| crystal | system | method | remark | result |
|---|---|---|---|---|
| bare Co(0001) substrate | ordered monolayer of the phosphonic acid C4H11O3P (R-PO(OH)2 → RPO3* + H2, R = butyl), Γ = 3.17 molecules nm⁻², 1/cell | rev-vdW-DF2 | this kind of calculation missed its lab check; such changes were mostly too negative | work function difference (coated minus uncoated) -1.33 eV |
| gas-phase reaction MoOCl4 + H2O → MoOCl3(OH) + HCl | - | CCSD(T)//PBE0-D3(BJ) | not checked against measurements; the barrier from the reactants' complex may be much higher | single-step enthalpy of the transition state relative to separated reactants at 298 K 24.5 kJ mol⁻¹ |
| InGaZnO$_{4}$ (amorphous, low density, 5.53 g/cm³) | Zn atom (bonded to 4 O; 3.70 Å from the defect) at interstitial H (charge +1; as a hydroxyl; nearest metals Zn at 2.4 Å, Ga at 2.6 Å, Ga at 2.6 Å, In at 3.1 Å and Zn at 3.2 Å) | r2SCAN meta-GGA | such values missed their lab check; a learned potential made the glass | ⁶⁷Zn quadrupole coupling C_Q (eQV_zz/h) -21.4 MHz; quadrupolar asymmetry 0.85 |
| amorphous GaZnO_x (Ga/Zn = 1/1) | O atom (bonded to 2 Ga and 1 Zn at 1.83 to 1.96 Å), quenched sample no. 1, free of defects | LAK on r2SCAN geometries | such values missed their lab check; a learned potential made the glass | C_Q (e²qQ/h) of ¹⁷O 4.86 MHz |